* fluorite-type PtSn2 (space group Fm-3m): MS2 electronic density of states near the Fermi level (within about 0.2 eV) 0.351 states/eV per atom, Fermi velocity averaged over the Fermi surface 8.887 10⁵ m/s
* rhombohedral CuGaGe$_2$O$_6$ (space group R3), $\mathrm{In_{Ge}}$ (site 1 of 2), 1 out of 8: GGA-PBE electronic density of states near the Fermi level (within about 0.4 eV) 0.189 states/eV per atom
* hexagonal intermetallic LaHg$_2$ (space group P6/mmm), neutral $\mathrm{V_{La}}$, -1% biaxial strain in the (0001) plane, 36-atom supercell: GGA-PBEsol average outward breathing displacement of the defect's nearest neighbours -0.043 angstrom, largest displacement of a host atom 0.189 angstrom
* cubic Laves phase ZrMo$_2$, neutral $\mathrm{B_{i}}$, periodic cell with 24 atoms: DFT-LDA electronic density of states near the Fermi level (within about 0.4 eV) 0.688 states/eV per atom
* tetragonal intermetallic IrCo$_2$Ni$_3$Al$_6$ (space group I4/mmm), neutral $\mathrm{V_{Al}}$ (14-fold site), periodic cell with 24 atoms: GGA-PBE electronic density of states near the Fermi level (within about 0.4 eV) 0.509 states/eV per atom, spin polarization near the Fermi level -0.68 %
* monoclinic Bi$_3$SbSe$_2$Te$_4$ (space group Cm), (010) slab, 4.3-Å-thick slab: PET-OMAD-S+D3(BJ) (machine-learned potential) specific surface energy 0.59 J/m^2
* GeSi2 (space group P3m1), (11-20) surface, 7.8 Å film, hydrogen-capped: HSEsol calculated bandgap energy 1.81 eV
* orthorhombic HfTiV$_2$O$_8$ (hafnium titanium vanadium oxide) (space group C222): GGA-PBE electronic density of states near the Fermi level (within about 0.4 eV) 0.420 states/eV per atom, spin polarization near the Fermi level 94.44 %, maximum local spin moment 0.962 μB
* trigonal B$_5$AlSb$_6$ (space group P3m1), $\mathrm{Ge_{B}}$ (site 3 of 5), 1 out of 20: GGA-PBEsol cell parameter a 3.786 angstrom, c 19.12 angstrom, average distance from the dopant site to its 4 nearest neighbors 2.553 angstrom, change in cell volume per atom 2.157 %
* 1T-HfSe2 (space group P-3m1), sheet, 1 layer: PET-OMAD-S+D3(BJ) (machine-learned potential) formation energy from the elements -1.13 eV/atom
* CsCl-type TiZn, (110) slab, 6.6-Å-thick slab: GGA-PBE (remark: doubtful: it includes the strain energy of another functional's geometry) specific surface energy 1.84 J/m^2
* orthorhombic intermetallic Ni$_3$AgZn$_4$ (space group Cmmm), (010) slab, 6.0-Å-thick slab: GGA-PBE workfunction 4.48 eV
* monoclinic ZrSnSi$_2$O$_8$ (space group Cm): rigid-ion Morse (force field) bulk modulus K 85 GPa
* monoclinic MoTa$_3$O$_8$ (molybdenum tantalum oxide) (space group Cm): GGA-PBE avg. NN distance (Ta) 1.893 angstrom
* SnGe5Si2 (space group P3m1), neutral Si-on-Ge antisite (site 5 of 5), 32-atom cell: GGA-PBEsol electronic density of states near the Fermi level (within about 0.4 eV) 0.085 states/eV per atom
* hexagonal ordered Sn$_{0.5}$Ge$_{0.5}$ (space group P$\bar{6}$m2), (0001) slab, film thickness: 21.6 Å, termination: H: GGA-PBE calculated bandgap energy 0.00 eV
* tetragonal ordered Si$_{0.75}$Sn$_{0.25}$ (space group P$\bar{4}$m2), neutral $\mathrm{Li_{i}}$, in-plane strain: +1.6% biaxial, plane: (001), cell size: 32 atoms, μ_Si at the Si-rich limit: revPBE (remark: doubtful: it includes the strain energy of another functional's geometry) formation enthalpy 0.08 eV
* In3PSb2 (space group P3m1): DFT-LDA electronic density of states near the Fermi level (within about 0.4 eV) 0.063 states/eV per atom
* Fe (iron), (001) slab, roughly 8 Å in thickness, outermost Fe sites occupied by Ni: GGA-PBEsol maximum local spin moment 2.391 μB
* YScSi2O7 (space group C2), neutral O vacancy (site 2 of 4), 33-atom cell: r2SCANh calculated widest band gap in the vicinity of the Fermi level 3.969 eV, calculated highest occupied to lowest unoccupied eigenvalue gap 3.969 eV
* tetragonal WGeSi (space group P4/nmm), neutral $\mathrm{V_{Ge}}$, 24-atom host supercell, chemical potentials taken from the elemental phases: GGA-PBEsol formation enthalpy 1.69 eV
* trigonal SrCoO$_2$ (strontium cobalt oxide) (space group P3$_1$21): r²SCAN (remark: doubtful: it includes the strain energy of another functional's geometry) formation energy from the elements -1.95 eV/atom
* FeB-type TiSi (space group Pnma), (001) surface, 9.9 Å film: DFT-LDA average nearest-neighbor distance ⟨d$_{NN}$⟩ 2.429 angstrom, extent of the slab's atomic coordinates along the surface normal 9.040 angstrom, smallest interatomic separation 2.350 angstrom
* L21 NbRu$_2$Al, $\mathrm{Pb_{Al}}$, 1 out of 8: DFT-LDA electronic density of states near the Fermi level (within about 0.4 eV) 0.333 states/eV per atom
* monoclinic MnZnCl$_4$ (manganese zinc chloride) (space group C2/m): vdW-DF magnetization M 0.83 Bohr magnetons per atom
* cubic intermetallic Li$_2$AgCd (space group F$\bar{4}$3m): GGA-PBEsol electronic density of states near the Fermi level (within about 0.2 eV) 0.363 states/eV per atom, Fermi velocity averaged over the Fermi surface 9.282 10⁵ m/s, polycrystalline shear modulus in the Voigt-Reuss-Hill approximation 12.77 GPa, VRH Young's modulus 35.22 GPa, elastic tensor component C$_{11}$ 51.78 GPa, elastic tensor component C$_{12}$ 47.09 GPa
* orthorhombic ordered Mg$_{0.25}$Zn$_{0.75}$O (space group Amm2), (010) slab, 7.7-Å-thick slab: DFT-LDA (remark: doubtful: the cell's symmetry or starting geometry may have kept it from a lower structure) ionization potential 6.26 eV
* Bi3Sb3Se4S2 (space group P3m1), neutral Sb vacancy (site 3 of 3), 36-atom cell, from the pure elements: r2SCAN+D3(BJ) formation enthalpy 1.04 eV
* beta-tin nitride: GGA-PBE (remark: without LO-TO splitting) highest Γ-point phonon frequency 732 cm^-1
* orthorhombic Ta$_2$WMoSi$_8$ (tantalum tungsten molybdenum silicide) (space group Cmm2): PET-OMat-S (machine-learned potential) formation energy from the elements -0.40 eV/atom
* trigonal HfTe$_2$ (hafnium ditelluride) (space group P$\bar{3}$m1), 2D sheet, number of layers: 5: PBE+D3(BJ) electronic density of states near the Fermi level (within about 0.2 eV) 0.293 states/eV per atom
* rhombohedral ordered In$_{0.5}$Ga$_{0.5}$S (space group R3m): PBE+D3(BJ) formation energy from the elements -0.64 eV/atom